Calculated properties

- monoclinic Ba16Hf3Ti12SiO48 in Cm, NM calculation: HSE06 cell volume per atom 13.2 A^3/atom
- Zr3Pd3Al2 in P63/mcm: r2SCAN total magnetic moment per atom 0.00 μB/atom
- hexagonal RbMo3Te3 in P63/m: r2SCAN+rVV10 formation enthalpy -0.59 eV atom⁻¹
- body-centered cubic zirconium: r2SCAN total magnetic moment per atom 0.00 μB/atom
- orthorhombic CaRh in Cmcm: r2SCAN signed spin polarisation of the current (majority +, minority −) 0.00 %, minimum plasma frequency over all directions 1.19 eV, maximum plasma frequency over all directions 5.07 eV, resistivity–mean free path product 16.9 10⁻¹⁶ Ω m², ρλ along the best axis 11.0 10⁻¹⁶ Ω m², worst-axis ρλ product 160.8 10⁻¹⁶ Ω m²
- orthorhombic La3NS3 in Pnma: derived from HSE06, and from the study of doping limits (r2SCAN, against HSE06's band edges) doping-limit window width 1.50 eV
- monoclinic Bi8Ge7MoTe20 in Cm: r2SCAN+rVV10 (remark: the magnetic order is undecided) maximum local magnetic moment 2.30 Bohr magnetons, volume magnetization μ0M 0.04 T, Fermi-level spin polarization magnitude 41 %, energy of the lowest non-ferromagnetic order relative to the ferromagnetic state 2 meV per magnetic atom
- monoclinic NaY(PO4)F in C2/m: an estimate of Ce³⁺'s light (r2SCAN+U ΔSCF and a learned potential's force constants, scaled to measurement) estimated Eem (Ce³⁺, 5d→4f) 3.90 eV
- Na3Ca3AlP4 in P63mc: r2SCAN crystal density 2.21 g/cm³, energy above the lowest-energy combination of other phases -36 meV/atom, cohesive energy 3.45 eV atom⁻¹; vs observed: Na3Ca3AlP4 (phase not stated): density 2.21 g/cm³ (200 K, hexagonal, X-ray density)
- Ba4MnRe2O12 in R-3m: r2SCAN crystal density 7.31 g/cm³, energy above the lowest-energy combination of other phases -25 meV/atom, cohesive energy 5.75 eV atom⁻¹
- YCuTe2 in P2/m: r2SCAN+rVV10 cell volume per atom 27.6 A^3/atom
- orthorhombic BiMg2O2(AsO4) in Cmcm: HSE06 calculated energy band gap 4.86 eV
- monoclinic Sn2Te5 in C2/m: r2SCAN shear elastic modulus 9 GPa, Young's modulus 23 GPa
- tetragonal Zn2OS in I-42d, neutral Zn vacancy, Zn-rich conditions: r2SCAN ΔEf 4.00 eV
- hexagonal Ho3Zr2Sb3 in P63/mcm: r2SCAN+rVV10 bulk modulus 92 GPa
- NaZnP in P4/nmm: r2SCAN crystal density 3.55 g/cm³, energy above the lowest-energy combination of other phases 21 meV/atom, cohesive energy 2.51 eV atom⁻¹
- cubic BaAuGa(2 1 0) slab in P213: r2SCAN surface energy 0.78 J m-2
- alpha-gallium germanium telluride: r2SCAN+rVV10 cell volume per atom 27.7 A^3/atom
- Ag3P11 in Cm: r2SCAN total magnetic moment per atom 0.00 μB/atom
- cubic La4CoIn in F-43m: r2SCAN+rVV10 (remark: the magnetic order is undecided) total magnetic moment per atom 0.00 μB/atom
- monoclinic HfCo3Si2(1 0 0) slab in C2/m: PET-MAD, on structures that it relaxed and DFT didn't (remark: on the second side of (100), with the saddle 0.65 eV below the gas) energy barrier for dissociating gaseous H2O on the surface from a machine learning force field (MLFF), with structures optimised by the same model 0.00 eV
- monoclinic Cu8ScGa7O16(1 2 0) slab in C2/m: r2SCAN ionisation energy 4.84 eV
- Cs4Mg3Cl10 in I4/mmm: r2SCAN+rVV10 cell volume per atom 27.7 A^3/atom
- triclinic IrTe7Se32 in P1: r2SCAN+rVV10 (remark: the magnetic order is undecided) total magnetic moment per atom 0.02 μB/atom